At the Boltzmann transport at a constant relaxation time (r²SCAN's bands fitted to HSE06's, with spin-orbit coupling) level, Cd5TeS4 [#82] (temperature: 600, bands: hse06, doping: 19) shows a S (ne = 10¹⁹ cm⁻³, T = 600 K, constant τ) of -162 μV/K, an electron inertial (conductivity) effective mass at 600 K for n = 10¹⁹ cm⁻³ of 0.18 m_0, an n-type complexity factor Nv*K* at 600 K and n = 10¹⁹ cm⁻³ of 0.8, a doping-optimized n-type power factor at 600 K for a 10 fs scattering time of 4.3 μW/(cm K²), a maximum n-type power factor along the best axis at 600 K (τ = 10 fs) of 4.3 μW/(cm K²) and an n-type power factor anisotropy at 600 K (best-axis peak over worst-axis value at the same doping) of 1.0.
At the Boltzmann transport at a constant relaxation time (r²SCAN's bands fitted to HSE06's, with spin-orbit coupling) level, Cu2CdSiTe2Se2 [#42] (temperature: 600, bands: hse06, doping: 19) shows a S (ne = 10¹⁹ cm⁻³, T = 600 K, constant τ) of -240 μV/K, an electron inertial (conductivity) effective mass at 600 K for n = 10¹⁹ cm⁻³ of 0.22 m_0, an n-type complexity factor Nv*K* at 600 K and n = 10¹⁹ cm⁻³ of 1.7, a doping-optimized n-type power factor at 600 K for a 10 fs scattering time of 9.8 μW/(cm K²), a maximum n-type power factor along the best axis at 600 K (τ = 10 fs) of 15.1 μW/(cm K²) and an n-type power factor anisotropy at 600 K (best-axis peak over worst-axis value at the same doping) of 2.4.